{"formula": "SrMgMnO₃", "sg": "Imm2", "xc": "r2SCAN+U", "bulk modulus [GPa]": 119}
{"formula": "MgHf2CoNi2Sb3", "sg": "Cm", "xc": "r²SCAN", "bulk modulus [GPa]": 126}
{"formula": "Ru2Ir3Be", "sg": "P4/mmm", "xc": "r²SCAN", "bulk modulus [GPa]": 330}
{"formula": "W₄Re₃CN₂", "sg": "P6̄m2", "xc": "r²SCAN", "bulk modulus [GPa]": 388}
{"formula": "GaGeP", "sg": "P3m1", "xc": "r²SCAN", "bulk modulus [GPa]": 81}
{"formula": "CdZn₂Sb₃", "sg": "P2₁/c", "xc": "r²SCAN", "bulk modulus [GPa]": 49}
{"formula": "Sc₃PS₃", "sg": "Pm3̄m", "xc": "r2SCAN+rVV10", "bulk modulus [GPa]": 96}
{"formula": "Li₅Cu₃Ti₄O₁₂", "sg": "C2/m", "xc": "r2SCAN+U", "bulk modulus [GPa]": 115}
{"formula": "LiTaIrAl", "sg": "F-43m", "xc": "r²SCAN", "bulk modulus [GPa]": 191}
{"formula": "CaZn2Al2Ge2", "sg": "P-3m1", "xc": "r²SCAN", "bulk modulus [GPa]": 63}
{"formula": "Mg2SnTe4", "sg": "I-4", "xc": "r2SCAN+rVV10", "bulk modulus [GPa]": 28}
{"formula": "Li₂CaN", "sg": "P3m1", "xc": "r²SCAN", "bulk modulus [GPa]": 30}
{"formula": "LiHfZrRh₂CuSn₂", "sg": "R3m", "xc": "r2SCAN+rVV10", "bulk modulus [GPa]": 154}
{"formula": "Mn3P", "sg": "I4mm", "xc": "r²SCAN", "bulk modulus [GPa]": 89}
{"formula": "ZnBe4Te5", "sg": "R3m", "xc": "r2SCAN+rVV10", "bulk modulus [GPa]": 59}
{"formula": "Te₈S", "sg": "C2", "xc": "r2SCAN+rVV10", "bulk modulus [GPa]": 23}
{"formula": "Ho₄CSe₃", "sg": "Cmmm", "xc": "r²SCAN", "bulk modulus [GPa]": 93}
{"formula": "PdPtP4", "sg": "P21/c", "xc": "r²SCAN", "bulk modulus [GPa]": 171}
{"formula": "Ta8WRe3Au12", "sg": "P4mm", "xc": "r²SCAN", "bulk modulus [GPa]": 195}
{"formula": "CuBe₂BS₄", "sg": "Pmn2₁", "xc": "r²SCAN", "bulk modulus [GPa]": 108}
{"formula": "LaSiP2F", "sg": "Pca21", "xc": "r²SCAN", "bulk modulus [GPa]": 81}
{"formula": "Mn₃HF₅", "sg": "Cmmm", "xc": "r2SCAN+U", "bulk modulus [GPa]": 86}
{"formula": "half-Heusler MgAuSn", "sg": "F4̄3m", "xc": "r²SCAN", "bulk modulus [GPa]": 80}
{"formula": "LaPd2PtB", "sg": "P4mm", "xc": "r²SCAN", "bulk modulus [GPa]": 149}